PdAgGa₄ (Fddd)
functional: DFT-r2SCAN
small-sphere absorption in water over the 400–700 nm range: 12 μm²/μm³
small-sphere absorption in water over the 700–1350 nm range: 4.4 μm²/μm³

BaYAuTe3 (P21/m)
functional: r²SCAN+rVV10
valence-band separation E_v1 − E_v2: 0.28 eV

P2TeO7 (P-1)
functional: r²SCAN shifted to the HSE06 gap
long-wavelength refractive index: 1.76
high-frequency dielectric constant: 3.11
optical constant n at 589 nm: 1.79
Δn (long-wavelength limit): 0.129
birefringence at 589 nm: 0.140
Abbe's number: 39

CsKNi₂Cl₈ (R3̄)
functional: r²SCAN+U+rVV10 shifted to the HSE06 gap
long-wavelength refractive index: 1.83
high-frequency dielectric constant: 3.33
optical constant n at 589 nm: 1.98
Δn (long-wavelength limit): 0.010
birefringence at 589 nm: 0.014
direct optical absorption onset E_onset at 1 μm⁻¹: 2.75 eV

Y₃Ag₃TiSe₈ (R3̄m)
functional: r²SCAN+rVV10
volume: 25 A^3/atom

Pb₆SeS₅ (C2/m)
functional: r²SCAN+rVV10
valence-band separation E_v1 − E_v2: 0.50 eV

KBaCuH₄ (P2₁/m)
functional: DFT-r2SCAN
E_f: -0.4 eV per atom

Sc₆Sb₃As₂Se (C2/m)
functional: DFT-r2SCAN
interband ε_2 at 3 eV: 14
interband ε_2 at 5 eV: 7.7

Ru₂ZnSi₂ (P4/mbm)
functional: DFT-r2SCAN
mean interband ε″ (800–2500 nm): 19

MoFe₂Ni₉ (P4/mmm)
functional: DFT-r2SCAN
mean interband ε″ (800–2500 nm): 65

EuMn₂P₂ (P3̄m1)
functional: DFT-r2SCAN
net magnetization: 0.0 μ_B/atom

LuGeTe₃ (P3̄1m)
functional: r²SCAN+rVV10
m* of holes parallel to the (001) plane: 0.34 m0
effective mass of holes in the c direction: 2.2 m0